DFT results

DFT (PBEsol) run on lead magnesium sulfide Pb₄MgS₅ [R3̄m] (remark: without LO-TO splitting) finished: maximum zone-center phonon frequency (no LO-TO splitting) = 276 cm-1